Computed values

dissociation step *CH3OH → *CH3 + *OH on Cl/Mo(321) with 7.2 Cl atoms per nm² already on the surface, 1.11 nm² cell / optB88-vdW//rev-vdW-DF2 (remark: the same calculation in rev-vdW-DF2 missed its lab check on clean surfaces' barriers; any barrier to entering the layer is left out) / transition-state energy relative to the gas-phase reactant -0.09 eV
reaction Ru(PhEt)(chd)* → Ru(PhEt)* + chd* on Ru(10-15) precovered with 5.9 O per nm², 1.69 nm² cell, PhEt: ethylbenzene, chd: 1,3-cyclohexadiene / RPBE//rev-vdW-DF2 (remark: the barrier may be far too high, as the path may not begin at the reactant's lowest pose; the layer rearranges into a higher form than its reference, and a lower one may exist; the search may have missed a lower arrangement of the layer; only an estimate, as no saddle converged) / transition-state energy relative to the gas-phase reactant 0.32 eV / ΔE_a,app (covered − clean), with gas-phase reference states 2.09 eV